We ran rev-vdW-DF2 on AlBN2 [Pmm2] and found that its volume is 11.8 Å³/atom. We ran PBE on VWN2Se2 [P4/mmm] (-1.5% biaxial strain in the (001) plane) and found that its highest spin magnetic moment among all atomic sites is 0.791 μB. When TiSiC2 [R3m, rhombohedral] is calculated with PBEsol, the lowest zone-center optical phonon frequency (negative if imaginary) is 164.2 1/cm, the average high-frequency dielectric constant is 13.30 and the n_∞ (orientational average) is 3.646. We ran PBE on NaPdNi2Sb2 [Cmmm] and found that its highest spin magnetic moment among all atomic sites is 0.000 μB. When a sheet of gallium(II) sulfide is calculated with PBE (remark: doubtful), the directional harmonic mean hole mass ⟨1/m_h*⟩⁻¹ is 3.149 m_e. When antifluorite magnesium plumbide is calculated with revPBE+D3(BJ) (remark: doubtful), the DOS within ~0.2 eV of E_F is 0.078 states/eV per atom. We ran LDA on thortveitite-type Cd2As2O7 [C2/m] (+0.75% biaxial strain in the (001) plane) and found that its conduction-band effective mass is 0.27 m_e. We ran LDA on 1T-rhodium ditelluride [P-3m1, trigonal] (remark: doubtful: it includes the strain energy of another functional's geometry) and found that its ΔH_f is -0.33 eV per atom.